formula, space group, system, method, remark, result
calcium iodide, -, "two-dimensional crystal, in the unit cell of PbI₂", DFT (PBEsol), -, ionization energy 6.8 eV
Ta₂Nb₂VN₅, No. 12, under 6 GPa, DFT (PBE), -, mean atomic volume 10 Å³/atom
HfZr2NbO8, Pmm2, +1% biaxial strain in the (001) plane, DFT (PBEsol), -, a 3.600 angstrom; length of lattice vector b 3.600 angstrom; cell length c 10.17 angstrom; crystal density 7.331 g/cm3; average distance from each atom to its closest neighbor 2.072 angstrom; minimum first-shell coordination distance d_min of Hf 2.071 angstrom
Cu₂ZnO₄, No. 88, -, DFT (PBEsol), -, mean atomic volume 10 Å³/atom
ordered Mg₀.₁₂₅Cd₀.₈₇₅O, No. 156, -, HSE03, -, computed E_gap 0.9 eV
ordered In₀.₇₅Ga₀.₂₅N, No. 6, "[010], [100] shear strain component = +3.6%", mBJ, -, computed minimum direct band gap 1.078 eV
Ti2CSi, Pmmn, -, vdW-DF, doubtful: it includes the strain energy of another functional's geometry, formation energy per atom -0.6 eV per atom
Ta₄Mo₂RuCo, No. 166, (0001) plane strained biaxially by +2%, r2SCAN meta-GGA, -, density of states N(E) averaged over approximately E_F ± 0.2 eV 0.342 states/eV per atom; spin polarisation in the vicinity of the Fermi level 41.73 %; maximum site-projected spin moment 1.504 Bohr magnetons